Simulation summary

cadmium monosulfide(11-23) surface in No. 194
functional: r2SCAN+rVV10
surface formation energy: 0.8 J/m2

LiAs<sub>3</sub>O<sub>8</sub> in No. 14
functional: HSE06
calculated band-gap energy: 3.0 eV

Ag<sub>2</sub>HgGeTe<sub>4</sub> in No. 111
functional: r2SCAN+rVV10
shear modulus: 11 GPa
Young's modulus: 32 GPa

CsAg<sub>2</sub>Zn<sub>2</sub>AsTe<sub>2</sub> in No. 115
functional: r2SCAN+rVV10
net magnetization: 0.0 Bohr magnetons per atom

MgVO<sub>3</sub> in No. 63
functional: r2SCAN+U
formation energy per atom: -2.7 eV atom⁻¹

Zr<sub>2</sub>GaBi<sub>2</sub>Sb(0 0 1) surface in No. 115
functional: r2SCAN
E<sub>vac</sub> − E<sub>F</sub>: 4.5 eV

Be<sub>2</sub>SiS<sub>2</sub>Br<sub>4</sub> in No. 43
functional: r2SCAN
ρ: 3.32 g/cm3
decomposition energy (negative if stable): 67 meV/atom
atomization energy per atom: 3.60 eV atom⁻¹

anti-Ruddlesden-Popper Ca<sub>4</sub>Sb<sub>2</sub>O
functional: the study of doping limits (r2SCAN+rVV10, against HSE06's band edges)
p-type doping limit above the VBM: -0.73 eV
n-type doping limit below the CBM: -0.63 eV